1. Pb3Ge3Si2 [R3m], on the lattice of Sn3Ge3Si2: EV93 electronic density of states near the Fermi level (within about 0.2 eV) 0.264 states/eV per atom
2. ordered Sr0.5Ca0.5Ti2O5 [P1]: DFT-r2SCAN density 3.820 g/cm^3, avg. NN distance rNN 1.888 Å, lattice parameter a 5.664 Å, b-axis lattice constant 5.739 Å, lattice constant c 7.309 Å, average Ti-site bond length (first coordination sphere) 1.909 Å